First-principles data

With HSE06 on r2SCAN geometries, we obtain for a Zn atom (bonded to 4 O; 3.78 Å from the defect) at an O vacancy holding one H (charge -1; as H on metal; the missing O was bonded to 2 In and 1 Ga; nearest metals Ga at 1.5 Å, In at 1.8 Å, In at 2.3 Å, Zn at 3.1 Å and Zn at 3.2 Å) in InGaZnO$_4$ (amorphous, quench rate = 3 K/ps) (remark: such values missed their lab check; a learned potential made the glass; it may ionize in a larger cell; metals trap two of the electrons, and in HSE06 such forms are almost never as stable as charge +1) an electric quadrupole interaction constant C_Q(⁶⁷Zn) of -11.9 MHz.